First-principles data

| Compound | Space group | System | Method | Remark | Atomic spin population (Voronoi partitioning) [electrons] |
|---|---|---|---|---|---|
| diamond cubic Si | Fd-3m | C on Si's site next to N on Si's site, charge 0, spin 1/2, about C3v symmetry, nucleus: C with 3 Si at 1.90 Å, part of the defect and with the most spin | r2SCAN on HSE06 geometries | sensitive to the k-mesh | 0.468 |